DFT results

monoclinic hafnium oxide, Ti–O defect pair (Ti_Hf–O_i), lowest-energy configuration for each charge state; DD-r²SCAN (remark: not checked against measurements); Ω_rel for q = +1 with EF at the valence-band maximum 2.4 Å³; V_rel (q = +1, EF = CBM) 3.6 Å³
ordered Hf0.5Zr0.5O2 (Pc), interstitial W atom, ordered alloy, at the energy minimum of the migration path; r2SCAN meta-GGA (remark: a rival form or path lies close; not checked against measurements); Ω_rel for q = +2 with EF at the valence-band maximum 16.8 Å³; V_rel (q = +2, EF = CBM) 20.9 Å³
diamond cubic silicon (Fd-3m), interstitial Mg atom, lowest-energy state along the hop path; DFT (PBEsol) (remark: the same calculation in r2SCAN missed its lab check); Ω_rel for q = +2 with EF at the valence-band maximum 14.2 Å³; V_rel (q = +2, EF = CBM) 8.2 Å³
β-Si3N4 (P63/m), B on Si's site next to Si on N's site, in its lowest form at each charge; DD-r²SCAN (remark: not checked against measurements); Ω_rel for q = +1 with EF at the valence-band maximum 6.4 Å³; V_rel (q = +1, EF = CBM) 8.7 Å³